Calculated properties

| Compound | Case | Theory | Remark | Adsorption energy before reaction (negative if bound) [eV] |
|---|---|---|---|---|
| α-cristobalite SiO2(101) with a surface NH2 density of 4.9 nm⁻² | reaction N-H* + MgCp2 → N-Mg(C5H5)* + CpH (first ligand exchange), 1.63 nm² cell | HSE06-D3(BJ)//r²SCAN+rVV10 with a ωB97M-V cluster correction | not checked against measurements; a ligand has slipped in that state; the surface is metastable, as it has a lower form | -1.04 |